Calculations on the reaction Ru(tmm)(CO)3 → Ru(tmm)(CO)2* + CO* (Ru(tmm)(CO)3 = tricarbonyl(trimethylenemethane)ruthenium) at a full inhibitor layer of isopropanol (bound by iPrOH → C3H7O* + ½ H2; 5.0 per nm²), less one molecule per cell, on pristine (100) surface of TiN (supercell area of 1.78 nm²) with rev-vdW-DF2//r2SCAN+rVV10 (remark: not checked against measurements) yield an energy change of reaction from isolated reactants to adsorbed products of 0.68 eV.
With optB88-vdW//r2SCAN+rVV10, we obtain for the reaction MoOCl4 → MoOCl3* + Cl* on bare Ru(0001) (1.01 nm² cell) (remark: not checked against measurements) an energy change of reaction from isolated reactants to adsorbed products of -4.83 eV.
Calculations on the reaction C3H4F3S* + H* → CF3C2H4SH at a full inhibitor layer of CF3C2H4SH (bound by CF3C2H4SH + OH* → C3H4SF3* + H2O; 3.3 per nm²) on a-HfO2 with a surface OH coverage of 6.7 per nm² (supercell area of 1.19 nm²) with HSE06-D3(BJ)//r2SCAN+rVV10 (remark: r2SCAN+rVV10 missed its lab check on layers' densities and losses; one patch of a glass that a learned potential made) yield a reaction energy with products adsorbed of 1.12 eV, a reaction energy to the separated products of 2.61 eV and an energy required to desorb the gaseous product of 1.50 eV.
Calculations on the reaction O-H* + Hf(NMe2)4 → O-Hf(NMe2)3* + HNMe2 (Hf(NMe2)4 = tetrakis(dimethylamido)hafnium) at a full inhibitor layer of bis(dimethylamino)dimethylsilane (bound by SiMe2(NMe2)2 + H* → SiC4H12N* + C2H7N; 2.0 per nm²) on amorphous MoO3 with 4.1 OH per nm² (a model of molybdenum's native oxide) (1.46 nm² cell) with HSE06-D3(BJ)//r2SCAN+rVV10 (remark: not checked against measurements; one patch of a glass that a learned potential made) yield an energy change of reaction from isolated reactants to adsorbed products of -1.68 eV and a ΔEr for non-interacting reactants going to non-interacting products of -0.82 eV.
Calculations on the reaction Hf(NMe2)4 → C8H23HfN4* + H* (by C-H scission; Hf(NMe2)4 = tetrakis(dimethylamido)hafnium) at a full inhibitor layer of phenylphosphonic acid (bound by PhPO3H2 → PC6H6O3* + ½ H2; 2.0 per nm²) on bare W(110) (1.48 nm² cell) with optB88-vdW//r2SCAN+rVV10 (remark: not checked against measurements; other bonds change too) yield an energy change of reaction from isolated reactants to adsorbed products of -1.84 eV.
Calculations on the reaction N-H* + Rh(acac)3 → N-Rh(acac)2* + Hacac (Rh(acac)3 = tris(acetylacetonato)rhodium) on amorphous Si3N4 with 4.3×10¹⁴ cm⁻² NH2 and 4.3×10¹⁴ cm⁻² NH (supercell area of 2.33 nm²) with HSE06-D3(BJ)//r2SCAN+rVV10 (remark: not checked against measurements; its edge-sharing tetrahedra may be unusually reactive; one patch of a glass that a learned potential made; the slab has a lower form) yield an energy change of reaction from isolated reactants to adsorbed products of -0.30 eV, a ΔEr for non-interacting reactants going to non-interacting products of 0.97 eV and an energy required to desorb the gaseous product of 1.26 eV.
Calculations on the reaction O-H* + Hf(NEtMe)4 → O-Hf(NEtMe)3* + HNEtMe (Hf(NEtMe)4 = tetrakis(ethylmethylamido)hafnium) on (101)-oriented α-cristobalite SiO2 with single ≡Si–OH groups at a surface concentration of 4.9 nm⁻² (supercell area of 1.63 nm²) with rev-vdW-DF2//r2SCAN+rVV10 (remark: not checked against measurements) yield an energy change of reaction from isolated reactants to adsorbed products of -2.35 eV, a ΔEr for non-interacting reactants going to non-interacting products of -1.65 eV and an energy required to desorb the gaseous product of 0.70 eV.
With optB88-vdW//r2SCAN+rVV10, we obtain for the reaction MoCl5 → MoCl5* (between the inhibitors) at a full inhibitor layer of butanethiol (bound by BuSH → C4H9S* + ½ H2; 5.6 per nm²), less one molecule per cell, on clean copper (110) surface (supercell area of 1.08 nm²) (remark: not checked against measurements; the inhibitors move aside, over an unknown barrier) an energy change of reaction from isolated reactants to adsorbed products of -2.34 eV.